aluminum nitride, Ca–H defect pair (Ca_Al–Hᵢ), charge 0, atom: Ca with 5 N at 2.19 to 2.94 Å, part of the defect; HSE06 ΔSCF on r²SCAN geometries (remark: such values missed their lab check, which had only other elements); core-level Ca 2p binding-energy shift (relative to Ca on Al's site at charge -1): 1.13 eV
a-GaZnO (Ga:Zn = 2:1), Ga atom (bonded to 4 O at 1.83 to 1.86 Å), defect-free, quenched sample 4; r2SCAN (remark: such values missed their lab check; a learned potential made the glass); quadrupole coupling C_Q of ⁷¹Ga: -12.6 MHz; field-gradient asymmetry η: 0.72